1. Ti6Ga2O (Fm-3m): HSE06 (remark: doubtful: it includes the strain energy of another functional's geometry) formation energy -0.93 eV per atom
2. AlCu5 (#189), (10-10) face, 7.6 Å film: HSE06 work function 4.43 eV
3. AlTiTaO6 (P42nm), (100) surface, 6.9 Å film: PBEsol electron affinity 5.43 eV
4. Ca4O13STa4 (#1), close pair: HSE06 shortest distance between the two S atoms 2.984 Å
5. Cl6PtTl2 (#225), Ga dopant on a Pt site, 1 in 4: HSE06 calculated widest gap near the Fermi level 2.932 eV, calculated gap between filled and empty levels 0.000 eV
6. Y6MnSn2 (P-62m): HSE06 density of states within about 0.2 eV of the Fermi level 0.454 states/eV per atom, spin polarisation near the Fermi level -66.74 %, largest spin moment on one atom 4.403 μB
7. CoF12Sb2 (#2), sheet, 2 layers: GAM ionization potential 7.94 eV
8. HfNH (F-43m), (110) surface, 7.0 Å film: HSE06 distance between the film's outermost nuclei 5.720 Å, shortest distance between two atoms 1.893 Å
9. Te3Zr (#11), Ti dopant on a Zr site, 1 in 8: PET-OMAD-S (machine-learned potential) (remark: doubtful: it includes the strain energy of another functional's geometry) substitution energy 0.90 eV
10. SnSbAs2 (R3m): r²SCAN+rVV10+SOC (remark: doubtful: the average over energy may be far from the value at the Fermi level itself, and can even change the other way) density of states within about 0.4 eV of the Fermi level 0.393 states/eV per atom
11. Cl2I4Rb2Th (#12), neutral vacancy on the Cl sublattice, 36-atom cell: PBEsol net spin moment of the cell 0.987 μB, largest spin moment on one atom 0.309 μB
12. Ir3La2PtSn4 (#115): PBEsol density of states within about 0.4 eV of the Fermi level 0.653 states/eV per atom
13. InN6Sc4Y (#156), neutral In-on-Sc antisite (site 1 of 4), 36-atom cell, from the pure elements: HSE06 (remark: doubtful: it includes the strain energy of another functional's geometry) formation energy 4.76 eV
14. Ba2GeSe4 (P21/m), Fe substituting for Ge, 1 in 4: PBEsol net spin moment of the cell 4 μB, largest spin moment on one atom 2.935 μB
15. CrNi3 (#123): vdW-DF3-opt2 density of states within about 0.4 eV of the Fermi level 1.444 states/eV per atom
16. Cu5Ge (#65), (100) face, 3.6 Å film: HISS work function 4.34 eV
17. O6Ta2Ti (#136), (001) face, 17.8 Å film: PBEsol density of states within about 0.2 eV of the Fermi level 0.445 states/eV per atom, spin polarisation near the Fermi level 38.02 %, largest spin moment on one atom 0.553 μB
18. Ir2CoPt (P4mm), (110) surface, 3.8 Å film: vdW-DF-C09 work function 5.23 eV
19. Cs3Gd4RbSe8 (#166): r2SCAN formation energy -1.99 eV per atom
20. MgPd2Zr (#225), (110) face, 4.6 Å film: HSE06 (remark: doubtful: it includes the strain energy of another functional's geometry) surface energy 1.35 J/m²
21. Rh3TiZr2 (#71): r2SCAN density of states within about 0.4 eV of the Fermi level 0.513 states/eV per atom
22. CaIrO3 (#182): r2SCAN density of states within about 0.4 eV of the Fermi level 0.456 states/eV per atom
23. Al5Ga (#187), Cu dopant on a Ga site, 1 in 4: PBEsol (remark: doubtful) density of states within about 0.4 eV of the Fermi level 0.369 states/eV per atom
24. Ca3NTe (Pm-3m), neutral Te vacancy, 40-atom cell: r2SCAN density of states within about 0.4 eV of the Fermi level 0.379 states/eV per atom
25. 21R-CSi, Na dopant on a Si site (site 6 of 7), 14.3% Na: PBEsol (remark: doubtful: the moment doesn't fit the electron count, so bands are partly filled on this k-mesh) net spin moment of the cell 0.580 μB, largest spin moment on one atom 0.251 μB
26. AsSi, neutral vacancy on the Si sublattice (site 2 of 3) in a sheet, 36-atom cell: HISS+SOC calculated widest gap near the Fermi level 1.090 eV, calculated gap between filled and empty levels 0.895 eV
27. As2Ir2SeTe (#4): PBEsol bulk modulus 165 GPa
28. F2O4Pb2Se (#15): PBEsol hole mass (harmonic mean over directions) 1.220 m_e, shear modulus (Hill average) 17.26 GPa, Young's modulus (Hill average) 47.65 GPa, Poisson's ratio (Hill average) 0.380, longitudinal speed of sound in a polycrystal 3.493 km/s
29. Co2Fe2Mn (#12): PET-OMat-S (machine-learned potential) volume 10.8 Å³ per atom
30. TiTaAlN (P-6m2), (11-20) surface, 7.5 Å film: HSE12s+SOC (remark: doubtful: it includes the strain energy of another functional's geometry) surface energy 2.42 J/m²
31. I5LiNa4 (#71), (100) face, 8.9 Å film: HSE12 calculated band gap 4.60 eV
32. FeO8RbS2 (#147), neutral vacancy on the O sublattice (2-fold site), 36-atom cell: DD-PBE0 (remark: not the ground state) calculated widest gap near the Fermi level 3.779 eV, calculated gap between filled and empty levels 3.779 eV, net spin moment of the cell 15 μB, largest spin moment on one atom 4.230 μB